- alpha-quartz silica (P3₂21, #154), N–S complex (N_O–S_O), charge state +1: r2SCAN (remark: such values missed their lab check) initial-state O 1s binding-energy shift from the perfect crystal (one atom 3.6 Å from the defect's centre) 0.62 eV, initial-state O 1s binding-energy shift from the perfect crystal (one atom 3.9 Å from the defect's centre, the lower in value of 2 sorts there) 1.10 eV, initial-state O 1s binding-energy shift from the perfect crystal (one atom 3.9 Å from the defect's centre, the higher in value of 2 sorts there) 1.29 eV, initial-state O 1s binding-energy shift from the perfect crystal (one atom 4.1 Å from the defect's centre) 1.32 eV, initial-state O 1s binding-energy shift from the perfect crystal (one atom 4.5 Å from the defect's centre) 1.37 eV
- bixbyite indium oxide (Ia-3, #206), Sn–F complex (Sn_In–Fᵢ), 0 charge state, on the 6-fold coordinated In site (In–O = 2.18 Å): r2SCAN (remark: such values missed their lab check) initial-state O 1s binding-energy shift from the perfect crystal (one atom 0.8 Å from the defect's centre) -0.16 eV, initial-state O 1s binding-energy shift from the perfect crystal (one atom 2.3 Å from the defect's centre) 0.33 eV, initial-state O 1s binding-energy shift from the perfect crystal (one atom 2.7 Å from the defect's centre, the lower in value of 2 sorts there) -0.17 eV, initial-state O 1s binding-energy shift from the perfect crystal (one atom 2.7 Å from the defect's centre, the higher in value of 2 sorts there) 0.33 eV, initial-state O 1s binding-energy shift from the perfect crystal (one atom 2.8 Å from the defect's centre) -0.05 eV, initial-state O 1s binding-energy shift from the perfect crystal (one atom 3.2 Å from the defect's centre) 0.25 eV
- sapphire (alumina), C–Zn complex (C_Al–Zn_Al), charge state 0: r2SCAN (remark: such values missed their lab check) initial-state O 1s binding-energy shift from the perfect crystal (one atom 0.9 Å from the defect's centre) 2.31 eV, initial-state O 1s binding-energy shift from the perfect crystal (one atom 1.9 Å from the defect's centre) 2.49 eV, initial-state O 1s binding-energy shift from the perfect crystal (one atom 2.0 Å from the defect's centre) -0.31 eV, initial-state O 1s binding-energy shift from the perfect crystal (one atom 2.2 Å from the defect's centre) -0.07 eV, initial-state O 1s binding-energy shift from the perfect crystal (one atom 2.7 Å from the defect's centre, the lower in value of 2 sorts there) -0.17 eV, initial-state O 1s binding-energy shift from the perfect crystal (one atom 2.7 Å from the defect's centre, the higher in value of 2 sorts there) 2.63 eV
- α-quartz germanium dioxide, P on the Ge site (P_Ge), charge state +1: r2SCAN (remark: such values missed their lab check) initial-state O 1s binding-energy shift from the perfect crystal (mean over 4 atoms 1.5 Å from the defect's centre) 1.57 eV, initial-state Ge 2p binding-energy shift from the perfect crystal (mean over 4 atoms 3.1 Å from the defect's centre) 1.00 eV, initial-state O 1s binding-energy shift from the perfect crystal (mean over 2 atoms 3.4 Å from the defect's centre, the lower in value of 2 sorts there) 0.51 eV, initial-state O 1s binding-energy shift from the perfect crystal (mean over 2 atoms 3.4 Å from the defect's centre, the higher in value of 2 sorts there) 0.70 eV, initial-state O 1s binding-energy shift from the perfect crystal (mean over 2 atoms 3.6 Å from the defect's centre) 0.67 eV, initial-state O 1s binding-energy shift from the perfect crystal (one atom 4.0 Å from the defect's centre) 0.70 eV
- monoclinic zirconia, S on the O site (S_O), 0 charge state, on the oxygen site with 3 zirconium neighbors between 2.05 and 2.16 Å: r2SCAN (remark: such values missed their lab check) initial-state O 1s binding-energy shift from the perfect crystal (one atom 3.0 Å from the defect's centre, the higher in value of 2 sorts there) 0.03 eV, initial-state O 1s binding-energy shift from the perfect crystal (one atom 3.1 Å from the defect's centre) 0.12 eV, initial-state O 1s binding-energy shift from the perfect crystal (one atom 3.3 Å from the defect's centre) 0.05 eV, initial-state O 1s binding-energy shift from the perfect crystal (one atom 3.9 Å from the defect's centre) 0.15 eV, initial-state O 1s binding-energy shift from the perfect crystal (one atom 4.0 Å from the defect's centre) 0.14 eV, initial-state O 1s binding-energy shift from the perfect crystal (one atom 4.3 Å from the defect's centre) 0.24 eV
- ordered Hf₀.₅Zr₀.₅O₂ (Pc, #7), F–Mg complex (F_O–Mg_Hf), ferroelectric orthorhombic phase with alternating (001) planes of Hf and Zr, q = -1, at the O site neighboring 2 Hf at 2.04–2.13 Å and 1 Zr at 2.17 Å: r2SCAN (remark: such values missed their lab check) initial-state O 1s binding-energy shift from the perfect crystal (one atom 3.2 Å from the defect's centre, the 2nd highest in value of 3 sorts there) -0.12 eV, initial-state O 1s binding-energy shift from the perfect crystal (one atom 3.2 Å from the defect's centre, the highest in value of 3 sorts there) -0.06 eV, initial-state O 1s binding-energy shift from the perfect crystal (one atom 3.4 Å from the defect's centre) -0.06 eV, initial-state O 1s binding-energy shift from the perfect crystal (one atom 3.5 Å from the defect's centre, the lower in value of 2 sorts there) -0.12 eV, initial-state O 1s binding-energy shift from the perfect crystal (one atom 3.5 Å from the defect's centre, the higher in value of 2 sorts there) 0.01 eV
- monoclinic gallium oxide, C–Ge complex (C_O–Ge_Ga), charge state -1, O site with 4 Ga neighbours at 1.87–2.07 Å and Ga site with 4 O neighbours at 1.84–1.87 Å: r2SCAN (remark: such values missed their lab check) initial-state O 1s binding-energy shift from the perfect crystal (mean over 2 atoms 2.3 Å from the defect's centre) 0.12 eV, initial-state O 1s binding-energy shift from the perfect crystal (one atom 2.4 Å from the defect's centre) 0.08 eV, initial-state O 1s binding-energy shift from the perfect crystal (mean over 2 atoms 3.0 Å from the defect's centre) -0.61 eV, initial-state O 1s binding-energy shift from the perfect crystal (mean over 2 atoms 3.1 Å from the defect's centre) -0.58 eV, initial-state O 1s binding-energy shift from the perfect crystal (mean over 2 atoms 3.5 Å from the defect's centre, the lower in value of 2 sorts there) -0.94 eV, initial-state O 1s binding-energy shift from the perfect crystal (one atom 3.5 Å from the defect's centre, the higher in value of 2 sorts there) -0.83 eV
- monoclinic hafnium oxide (P2₁/c, #14), Ag on the Hf site (Ag_Hf), charge state -1: r2SCAN (remark: such values missed their lab check) initial-state O 1s binding-energy shift from the perfect crystal (mean over 2 atoms 2.0 Å from the defect's centre, the 3rd highest in value of 3 sorts there) 0.37 eV, initial-state O 1s binding-energy shift from the perfect crystal (one atom 2.0 Å from the defect's centre, the 2nd highest in value of 3 sorts there) 0.51 eV, initial-state O 1s binding-energy shift from the perfect crystal (one atom 2.0 Å from the defect's centre, the highest in value of 3 sorts there) 0.63 eV, initial-state O 1s binding-energy shift from the perfect crystal (one atom 2.8 Å from the defect's centre) -0.87 eV, initial-state O 1s binding-energy shift from the perfect crystal (one atom 2.9 Å from the defect's centre) -0.75 eV, initial-state O 1s binding-energy shift from the perfect crystal (one atom 3.0 Å from the defect's centre) -0.94 eV